| formula | system | method | remark | O–C bond length [angstrom] | bond distance R(O–O) [angstrom] | H···acceptor distance of the hydrogen bond accepted from O [angstrom] | z coordinate relative to the highest non-hydrogen atom of the slab without adsorbate [angstrom] |
|---|---|---|---|---|---|---|---|
| α-cristobalite SiO₂(101) surface with 4.9 single silanol groups per nm² | O atom (in C4H10AlO4; bonded to C and O; accepting an H bond from O) of the adsorbed product of the step O-AlMe(OiPr)* + O3 → O-Al(OiPr)(OOOMe)* (earlier: AlMe2(OiPr) monomer binds at O-H and loses Me as CH4), coverage 0.61 per nm² | r²SCAN+rVV10 | the product may have lower forms | 1.42 | 1.50 | 1.56 | 1.6 |